When the (100) surface of CuV2O6 (P-1) (10.4 Å film) is calculated with DFT-PBEsol, the maximum atom-resolved spin moment is 0.546 Bohr magnetons. We ran DFT-PBEsol on the (100) surface of SnMg2SiN4 (I-4) (11.8 Å thick film) and found that its γ_surf is 2.91 J/m². When the (110) surface of AlN (F-43m) (7.7 Å film) is calculated with HSE06@PBE, the IP is 6.43 eV. As measured, AlN (P63mc) has an ionisation energy of 9.5 eV (air-exposed epitaxial film, unchanged after sputter and anneal, synchrotron ARUPS). We ran PET-OMat-S (machine-learned potential) on the (100) surface of alpha-cristobalite-like CO2 (4.1 Å thick film) and found that its γ_surf is -0.96 J/m².